DFT results

## uncovered (111) face of copper, surface Cu atom (bonded to 9 Cu, and to Cl of the adsorbate; level with the adsorbate-free surface's top heavy atom; one of 2 alike) beside intact adsorbed SiCl3, θ = 1.14 nm⁻²
r2SCAN+rVV10 results
shortest Cu–Cu bond length: 2.51 Å
longest Cu-Cu bond distance: 2.55 Å
distance from surface Cu to the bonded Cl atom of the adsorbate: 2.72 Å